DFT results

formula	symmetry	case	theory	remark	result
beta-Si3N4	P63/m	Fe on Si's site, charge -2, 4 unpaired electrons, no free-carrier scattering, 1e20 defects/cm³, 300 K, relaxation-time approximation	r2SCAN + T-matrix and Boltzmann transport	this method missed its lab check on dopants that give free carriers; the defect's scattering is probably a little low; leaves out scattering by the defect's spin or reorientation; may not be converged in the phonon mesh; this method makes the pure crystal's conductivity far too high	phonon frequency (below which 50% of the heat is carried) 2.6 THz; phonon mean free path (below which 50% of the heat is carried) 380 nm
bare Si0.5Ge0.5(100) slab whose surface dimers are buckled with p(2×2) periodicity	-	reaction Si2H6 → SiH2(SiH3)* + H*, lateral cell area: 1.22 nm²	r2SCAN+rVV10	this method missed its lab check on barriers; a lower path may exist; one random arrangement of the alloy	activation barrier (from the adsorbed state) 0.19 eV; transition-state energy (relative to the separated reactants) -0.44 eV
slab of Ge(111) whose top-layer atoms are each capped with one H	-	etch step (*Ge)GeI3 → *GeI + GeI2(g) (GeI2 leaving), periodic slab with a lateral area of 1.25 nm²	HSE06-D3(BJ)//r2SCAN+rVV10 with a ωB97M-V cluster correction	r2SCAN+rVV10 missed its lab check on desorption	reaction energy (to the separated products) 1.04 eV; desorption energy of the gaseous product 0.78 eV
polar orthorhombic (Pca21) Hf0.5Zr0.5O2 with Ce on 9.38% of the cation sites	-	stress-free, one quasi-random Zr15Hf14Ce3O64 cell, single domain, axis 1 the long one and 3 along the polarization as counted from fluorite	r²SCAN	not checked against measurements	elastic constant C44 85 GPa; elastic constant C55 79 GPa; elastic constant C66 116 GPa
the gas-phase reaction CoCp(CO) + B(OH)(OSiH3)2 → CoH(OB(OSiH3)2)Cp(CO)	-	second reactant: a molecular model of boron's hydroxyl; surface modeled: silica	PBE0-D3(BJ)//ωB97X-D3(BJ)	not checked against measurements	activation enthalpy at 298 K (from separated reactants, singlet path) 99.8 kJ/mol
an extra Al atom in amorphous La2Si2O7	-	charge +1, mean over cells	PBEsol on r2SCAN geometries	not checked against measurements; a learned potential made the glass; a saddle is unconfirmed; a lower path may be missing	barrier to migrate 10 Å from its lowest site 3.47 eV
reaction SiCl2SiCl3* → SiCl3* + SiCl2* on Si-terminated tetragonal MoSi2(112) precovered with 3.2 CH per nm²	-	simulation cell of 1.24 nm² in the surface plane	rev-vdW-DF2	not checked against measurements; the surface itself rearranges	reaction energy (each species adsorbed separately) -0.78 eV
TiO2 (rutile phase, 8-f.u. supercell, 1 Ti replaced with Si)	-	(110) epitaxial film at a biaxial misfit strain of +2%, C2 phase	r2SCAN+rVV10	not checked against measurements; for one orientation of the dopants	calculated band gap 2.20 eV